First-principles data

When the B knock-on in boron nitride (F-43m) (PKA bonded to 4 N, 184-atom supercell, 0 K, recoil along [0.34 0.92 -1], 49° from the direction to a bonded neighbor, impact parameter 0.6 Å relative to the B atom 2.5 Å ahead) is calculated with RPBE molecular dynamics (remark: not checked against measurements), the TDE for any surviving defect is 64.5 eV.